- BaGe₂P₂ (P4₂mc), Se_P center: HSE06 ε(+1/0) − Ev 1.24 eV, Ec − ε(+1/0) 0.01 eV
- cubic yttrium oxide (Ia-3), N_O–N_O: HSE06 Eb (> 0 is attractive) for Fermi energy at mid-gap 1.15 eV, Eb (> 0 is attractive) for Fermi energy at the conduction band edge -0.29 eV, Eb (> 0 is attractive) for neutral pair from neutral constituents 1.02 eV